Compound, Space group, Case, Functional, Remark, Result
am-Ga2O3, -, "O atom (bonded to 3 Ga; 2.66 Å from the defect) at an O vacancy (charge +2; the missing O was bonded to 3 Ga; nearest metals Ga at 1.8 Å, Ga at 2.2 Å, Ga at 2.4 Å, Ga at 2.4 Å and Ga at 3.2 Å)", LAK on r2SCAN geometries, such values missed their lab check; a learned potential made the glass; includes a lasting rearrangement of the glass, ¹⁷O quadrupolar coupling constant C_Q 5.48 MHz
gallium monoarsenide, No. 216, "30° Shockley partial dislocation, Burgers vector 1/6⟨112⟩, line along ⟨110⟩, glide plane (111), core structure: glide set, with its core atoms paired along the line, dipole array with cores 19 Å apart", HSE06 on r2SCAN geometries, this method missed its lab check, "highest occupied level relative to the bulk VBM, over both cores (bulk band gap 1.36 eV) 0.12 eV; energy of the lowest empty state with respect to the top of the bulk valence band, taken over both cores, at a bulk energy gap of 1.36 eV 1.27 eV"
molybdenum mononitride, No. 62, "Al diffusing by the vacancy mechanism, replacing molybdenum, paired with a molybdenum vacancy, with b < c < a", r2SCAN, "not checked against measurements; the perfect host can distort, which makes this less sure; a structure wasn't relaxed in its final electronic state", "Eb(solute–vacancy), with Eb > 0 for attraction 0.44 eV"
4H-carborundum, -, "Ni_Si center, 4H polytype, charge -1, spin 3/2, on the hexagonal site of Si, about C3v symmetry, nucleus: Si with 4 C at 1.85 to 1.90 Å, 3.08 Å from the atom with the most spin, mean of 3 alike", HSE06, -, ∫(ρ↑ − ρ↓) dV over the atom's Voronoi cell 0.015 electrons; net p-electron spin within the atom's projector augmented-wave sphere 0.002 electrons; d-orbital spin population in the atom's PAW sphere 0.005 electrons
gas-phase oxidative-addition pathway from MoCl4 + CH3OH to MoH(CH3O)Cl4, -, -, PBE0-D3(BJ)//ωB97X-D3(BJ), the same calculation in ωB97M-V missed its lab check on transition metals' reaction enthalpies, heat of reaction ΔH at 298 K 102.9 kJ/mol
underdense amorphous InGaZnO4 of density 5.53 g/cm³, -, "O atom (bonded to 1 In, 1 Ga and 1 Zn; to 2 In, 1 Ga and 1 Zn without the defect; 2.94 Å from the defect) at an O vacancy holding two H (charge +2; as one H on metal and a hydroxyl; the missing O was bonded to 1 In and 2 Ga; nearest metals Ga at 1.7 Å, In at 2.2 Å, Ga at 2.5 Å, Zn at 3.0 Å and Ga at 3.5 Å)", HSE06 on r2SCAN geometries, such values missed their lab check; a learned potential made the glass, ¹⁷O quadrupolar coupling constant C_Q 4.40 MHz
NH2-covered Cu(111), -, surface cell area 0.9 nm², rev-vdW-DF2, -, work function at a coverage of 8.9 per nm² 3.37 eV; average Bader charge per adsorbate at a coverage of 8.9 nm⁻² -0.46 e; work function at a coverage of 11.1 per nm² 3.96 eV; average Bader charge per adsorbate at a coverage of 11.1 nm⁻² -0.43 e; work function at a coverage of 13.3 per nm² 3.69 eV; average Bader charge per adsorbate at a coverage of 13.3 nm⁻² -0.42 e
aqueous-phase B–N bond scission by HF + H3O⁺ in the SiBN model cluster B(OH)2-NHSiH3, -, "associative reaction path, 1 M etchant as a preformed complex, 3 added explicit waters", ωB97M-V/C-PCM//B3LYP-D4, this method missed its lab check, ΔG(separated reactants → reactant complex) at 25 °C 21.9 kJ/mol; Gibbs free energy of the first transition state (B-F bond formation and H transfer) relative to the separated reactants at 25 °C 34.7 kJ/mol; Gibbs free energy of the intermediate (adduct) relative to the separated reactants at 25 °C -20.0 kJ/mol; Gibbs energy of the B–N cleavage transition state (TS2) at 25 °C measured from the reactants at infinite separation 14.0 kJ/mol; G(product complex) − G(separated reactants) at 25 °C -47.5 kJ/mol
single V atom substituted for W in free-standing monolayer 2H-WS2, -, -, r2SCAN+rVV10, such values missed their lab check, "(0/-) CTL above the VBM 0.63 eV; (0/-) CTL below the CBM 1.35 eV; Fermi-level position of the 0/-1 charge-state transition, with the vacuum level as zero -5.33 eV"
the reactant complex of the gas-phase insertion MoO2Br2 + SiF2 → MoO2(SiBrF2)Br, -, singlet, ωB97X-D3(BJ), -, Mo–Br distance (bond broken in the reaction) 2.37 Å; molybdenum-bromine bond order from Mayer analysis for the bond that the reaction breaks 1.14; Mo–Si separation for the bond created by the reaction 3.15 Å; Mayer bond order of the Mo–Si bond formed in the reaction 0.12; Si–Br separation for the bond created by the reaction 4.11 Å; Mayer bond order of the Si–Br bond formed in the reaction 0.00
tetragonal (P42/nmc) HfO2 with Y on 6.25% of the cation sites and F on 3.12% of the anion sites, -, "stress-free, one quasi-random Hf30Y2O62F2 cell", r2SCAN+rVV10, "the tetragonal cell is distorted, and is tetragonal only on average; the cell is held, and may deform if free; the atoms moved further after the cell was relaxed, which leaves some stress", mean Z* of Y 3.97 e; mean Z* of Hf 5.21 e; mean Z* of O -2.60 e; mean Z* of F -1.56 e
CH3CH2CH2C on Al-terminated RuAl(100), -, -, rev-vdW-DF2, -, total net Bader charge summed over the adsorbate atoms -1.76 e; ΔΦ_ads at an area of 1.07 nm² per adsorbate 0.14 eV; highest adsorbate normal-mode frequency (harmonic approximation) 3008 cm⁻¹
aluminium nitride, No. 186, "ordered C-for-N substitution (1 per 8 N sites), wurtzite structure, neutral Al8N7C cell of symmetry Cm, in tension along [0001], other stresses relaxed", r2SCAN, "the cell distorts with no load, and only one orientation of that was followed; past the peak, where the crystal may have given way", lateral strain ε_lat normal to the plane containing the load axis and [11-20] at 3.4% longitudinal tensile strain -0.4 %
single gas-phase pair of neutral S and Ag atoms, -, "energies in the center-of-mass system, collision at zero impact parameter, lowest state found", scalar-relativistic MP2, not checked against measurements, classical turning point at 1 eV 1.739 Å; classical turning point at 3 eV 1.652 Å; classical turning point at 10 eV 1.480 Å; classical turning point at 30 eV 1.267 Å; classical turning point at 100 eV 1.011 Å; classical turning point at 300 eV 0.793 Å
reaction TiBr4* + AlH2* → AlH2Br* + TiBr3* on the Al-terminated Al3Ti(110) surface, -, -, harmonic transition-state theory on r2SCAN+rVV10//rev-vdW-DF2, the same calculation in rev-vdW-DF2 missed its lab check on barriers; may include the slab's own magnetism; the program warned about an electronic state, "base-10 logarithm of the per-site forward rate constant in s⁻¹ at 200 °C and unit coverages 10.8; base-10 logarithm of the per-site forward rate constant in s⁻¹ at 300 °C and unit coverages 11.2; base-10 logarithm of the per-site forward rate constant in s⁻¹ at 400 °C and unit coverages 11.4; log10 of the reverse rate constant in s⁻¹ at 300 °C, per site at unit coverages 9.5"
RuSi, Pm-3m, "free-standing 0.44 nm thick (100) film, 3 atomic layers, both faces Si-terminated, 300 K, current along [011]", r2SCAN, not checked against measurements, conductance per unit width in the ballistic limit (Fermi energy shifted by -0.2 eV) 4.37 G₀/nm; conductance per unit width in the ballistic limit (Fermi energy shifted by -0.1 eV) 4.57 G₀/nm; conductance per unit width in the ballistic limit (Fermi energy shifted by +0.1 eV) 5.30 G₀/nm; conductance per unit width in the ballistic limit (Fermi energy shifted by +0.2 eV) 5.81 G₀/nm
gallium(III) antimonide, No. 216, "lithium interstitial at an intrinsic-type stacking fault with (111) fault plane, charge state +1", r2SCAN, not checked against measurements, "minimum segregation energy over sites in the planar fault, for the side of the polar fault on which the defect has the lower energy, negative if bound to the fault -0.003 eV; dopant segregation energy at the most favorable site near the fault, taken from the side of the polar fault with the lower dopant energy, negative values meaning segregation is favored -0.008 eV"
nickel monoaluminide, No. 221, "unsupported (100) film with a thickness of 1.29 nm, made, thickness 9 atomic layers, two Al-terminated surfaces, plus an ordered top-side O adlayer, areal density 6.1 at./nm², T = 300 K, I ∥ [011]", PBEsol on rescaled r2SCAN geometries, not checked against measurements, conductance per unit width in the ballistic limit (Fermi energy shifted by -0.2 eV) 13.9 G₀/nm; conductance per unit width in the ballistic limit (Fermi energy shifted by -0.1 eV) 14.1 G₀/nm; conductance per unit width in the ballistic limit (Fermi energy shifted by +0.1 eV) 14.4 G₀/nm; conductance per unit width in the ballistic limit (Fermi energy shifted by +0.2 eV) 14.8 G₀/nm
C2H4⁺ + Rh + 2e⁻ fragmentation channel of gas-phase Rh(C2H4) under electron ionization, -, -, B2GP-PLYP-D3(BJ)//ωB97X-D3(BJ), not checked against measurements; a ground state's spin is unsure; an atom's spin-orbit lowering may be too small, "Eth (thermochemical, 0 K) 12.15 eV"
SiH2Cl2 on Ni/Si-terminated NiSi(111) with preadsorbed Cp (1.9 nm⁻²), -, surface cell area 1.54 nm², rev-vdW-DF2, an adsorbed state may be short-lived, adsorbate Cl–Si bond length 2.06 Å; adsorbate Si–H bond length 1.48 Å
"atomic O adsorbed on chlorinated monoclinic HfO2(-111), with 2.3 terminal Cl and 6.9 bridging Cl per nm²", -, coverage of 0.76 nm⁻², r2SCAN+rVV10, a bond of the surface opens, distortion energy of the surface on adsorption 5.47 eV; adsorbate-surface interaction energy relative to the deformed fragments -9.86 eV; nonlocal dispersion component of E_ads -0.01 eV; ΔZPVE upon adsorption 0.09 eV; harmonic wavenumber of the highest-frequency adsorbate mode 675 cm⁻¹
OH⁻-induced Si–Si cleavage of Si(SiH3)2F-SiH3 in water (cluster model for Si), -, "microsolvated by 3 extra waters, 1 mol/L etchant, associative route", LC-ωPBE-D3(BJ)/SMD//B3LYP-D4, "this method missed its lab check; no saddle was found, so a constrained structure stands in for it", G(TS2) − G(separated reactants) for the Si–Si bond-breaking step at 25 °C 33.9 kJ/mol
"Sn-doped 3C-SiC (F-43m, 7.6×10²⁰ cm⁻³, 1.56% of C sites substituted)", -, "neutral dopants arranged periodically, fixed undoped r2SCAN cell, without spin-orbit interaction", HSE06 on r2SCAN geometries, not checked against measurements, theoretical mean energy of the second-lowest impurity band in the gap (above the valence band edge) 1.09 eV; theoretical bottom of the second-lowest impurity band in the gap (above the valence band edge) 1.00 eV; theoretical top of the second-lowest impurity band in the gap (above the valence band edge) 1.22 eV; filling of the second-lowest impurity band in the gap 100 %; share on Sn of the second-lowest impurity band in the gap 32 %; share on Sn's neighbors of the second-lowest impurity band in the gap 20 %
aqueous half-reaction [RuO2(OH)(H2O)2]⁺ + H2O + 2 e⁻ ⇌ [Ru(OH)5(H2O)]⁻, -, -, LC-ωPBE-D3(BJ)/SMD//B3LYP-D4 with no outer waters and a literature proton hydration energy, "the same calculation in ωB97M-V/SMD missed its lab check; the method's mean absolute error on like measurements is 0.44 V; a closed shell was kept, though an open one is lower", standard half-cell reduction potential versus SHE 1.12 V
gas-phase dissociative electron attachment e⁻ + GeEt2Cl2 → GeEt2Cl + Cl⁻, -, -, B2GP-PLYP-D3(BJ)//ωB97X-D3(BJ), not checked against measurements, "Eth (thermochemical, 0 K) 0.78 eV"
gas-phase reaction HfCpH3 → HfCpH2 + H, -, -, ωB97M-V//PBE0-D3(BJ), not checked against measurements, bond strength as the dissociation enthalpy at T = 298 K 333.7 kJ/mol; Gibbs free energy of reaction at 298 K and 1 bar 292 kJ/mol; Gibbs free energy of reaction at 500 K and 1 bar 263 kJ/mol; Gibbs free energy of reaction at 700 K and 1 bar 233 kJ/mol
ion-pair production in the gas phase (e + ReOCl2 → ReCl2⁺ + O⁻ + e), -, -, ωB97M-V//ωB97X-D3(BJ), not checked against measurements, "Eth (thermochemical, 0 K) 13.86 eV"
the gas-phase dissociative ionization e⁻ + Zr(SiH3)Cl3 → Zr(SiH3)Cl2⁺ (rearranged) + Cl + 2 e⁻, -, -, PBE0-D3(BJ)//ωB97X-D3(BJ), not checked against measurements, "Eth (thermochemical, 0 K) 12.13 eV"
gaseous WCl5(NCMe)⁺, -, "singlet, cation of: (acetonitrile)pentachlorotungsten", ωB97X-D3(BJ), -, Hirshfeld partial charge on tungsten 0.63 e; lowest net atomic charge on Cl from Hirshfeld population analysis -0.01 e; max. Hirshfeld charge on one Cl atom 0.08 e; Hirshfeld charge on the acetonitrile ligand 0.33 e
otherwise clean Si(001)-2×1, -, "reaction PCl2* → PCl* + Cl* (decomposition of an adsorbed fragment; the group's Cl moves to a surface Si atom that is two bonds from its site, and its P atom bonds to a surface Si atom that is two bonds from its site) at the two atoms of one dimer (Si-PCl2 and Si-Cl), 2.36 nm² cell", HSE06-D3(BJ)//r2SCAN+rVV10, not checked against measurements; a bare dimer is flat rather than buckled in some state, "energy of reaction -0.90 eV; reaction energy to the product, at the best site found -1.24 eV"
gaseous RhOF2, -, name: difluorooxorhodium, ωB97M-V//ωB97X-D3(BJ), spin-contaminated, change in anion energy upon geometry optimization from the neutral structure -0.69 eV
gas-phase reaction SeH(NHtBu) → SeH + NHtBu, -, -, a collision-limit estimate on PBE0-D3(BJ), not checked against measurements, common logarithm of an upper bound on the high-pressure-limit rate constant in s⁻¹ at 200 °C -5.9; common logarithm of an upper bound on the high-pressure-limit rate constant in s⁻¹ at 300 °C -1.7; common logarithm of an upper bound on the high-pressure-limit rate constant in s⁻¹ at 400 °C 1.2